First-principles data

crystal & case & theory & ionisation energy by G0W0 [eV] & electron affinity by G0W0 [eV] & margin for making hydrogen at pH 7 by G0W0 [eV] & margin for making oxygen at pH 7 by G0W0 [eV] & limiting margin for splitting neutral water by G0W0 at the most stable face [eV] \\
\hline
HP-Bi$_{2}$O$_{3}$ & (10$\bar{1}$0) surface & band alignment in G0W0 (on r2SCAN's bands) & 6.36 & 3.61 & 0.41 & 1.10 & 0.41 \\